Calculated properties

| formula | space group | method | magnetic moment per atom [μB per atom] |
|---|---|---|---|
| Mn<sub>3</sub>Ni<sub>3</sub>AsP<sub>2</sub> | P-6 | GGA-PBEsol | 0.8 |